DFT results

Calculations on the (110) surface of Sr5TeSe4 (space group I4/m) (ending in SrSe over SrSe and SrSe, from the bulk band edges) with HSE06 yield an E$_{vac}$ − E$_{VBM}$ of 4.93 eV.